SevenNet-l3i5 (machine-learned potential) gives CaSr3O8 (R-3) (remark: without LO-TO splitting) a highest zone-center phonon of 887 cm-1.
rev-vdW-DF2 predicts that Sn2OH2 (C2/m, monoclinic) (-1.5% biaxial strain in the (010) plane) has a lattice constant a of 8.914 Å, a lattice constant b of 7.718 Å, a lattice constant c of 4.805 Å, a density of 5.151 g/cm³, a mean distance to the nearest neighbour of 2.001 Å and a shortest distance from Sn to its first shell of neighbours of 1.924 Å.
r2SCAN meta-GGA predicts that NbTa3Si4 (Pmmm, orthorhombic) has a volume of 16 Å³/atom.
WC predicts that a sheet of HfO2 (+1.2% biaxial strain in its plane) has an electron affinity of 3.3 eV.
PET-MAD-S 1.6 (machine-learned potential) predicts that Ag2TaNbO6 (R-3, rhombohedral) (-1% uniaxial strain along [0001]) has a volume of 12 Å³/atom.
PET-OMat-S (machine-learned potential) gives InAl4As3Sb2 (R3m, rhombohedral) a formation energy of -0.3 eV/atom.
MACE-MPA-0 (machine-learned potential) predicts that LiCdGa2 (P2/m, monoclinic) has a volume of 19 Å³/atom.
LAK predicts that Hf2TiVO8 (P2/m, monoclinic) has a magnetic moment of 0.1 μB/atom.
SevenNet-0 (machine-learned potential) predicts that Ru6Ir (P-3m1) (+0.8% biaxial strain in the (10-10) plane) has a volume of 14 Å³/atom.
MACE-MPA-0 (machine-learned potential) predicts that Ti2SnCN2 (P3m1) has a volume of 11 Å³/atom.
Experimentally, Ta (Im-3m) has a bulk modulus of 196 GPa (bcc). vdW-DF-cx gives Ta (Im-3m) a bulk modulus of 211 GPa.
GGA-PBE gives AgInTe2 (P-4m2, tetragonal) (+1.2% shear strain between [001] and [110]) a mean distance to the nearest neighbour of 2.808 Å, a shortest distance from In to its first shell of neighbours of 2.856 Å and a longest distance from In to its first shell of neighbours of 2.862 Å.
PET-MAD-S 1.6 (machine-learned potential) predicts that Sr2AuC (Cmcm) (remark: doubtful: it relaxed to a cell whose proportions differ from the given one's by over 8%) has a lowest optical phonon at the zone centre (negative if imaginary) of 26.96 cm⁻¹.
MACE-MPA-0+D3(BJ) (machine-learned potential) gives Pb2LaTaO6 (R-3, rhombohedral) a volume of 16 Å³/atom.
DFT-LDA predicts that Ag5NiSn2 (Pmm2, orthorhombic) (-2% uniaxial strain along [100]) has a longest distance from Ni to its first shell of neighbours of 2.977 Å and a mean transverse strain of 0.801 %.
PBE+D3(BJ) predicts that SiCO4 (Cmmm) (remark: doubtful) has a hole mass (harmonic mean over directions) of 1.659 m_e.